rhombohedral Au7Ag6 (R-3m, No. 166) was studied in r2SCAN, where its lattice parameter a equals 5.476 angstrom, its unit-cell parameter c equals 27.90 angstrom, its crystallographic density Dx equals 13.93 g/cm³, its mean nearest-neighbor separation equals 2.782 angstrom and its closest atom–atom distance equals 2.714 angstrom. The point defect B_N (site 6 of 7) in monoclinic HfZr5TiN7 (Cm, No. 8) (1-in-21 replacement) was studied in r2SCAN, where its lattice parameter a equals 5.574 angstrom, its lattice parameter b equals 3.219 angstrom, its unit-cell parameter c equals 18.44 angstrom, its average of the 6 shortest interatomic distances from the doping site equals 2.290 angstrom and its volumetric strain based on volume per atom equals 1.003 %.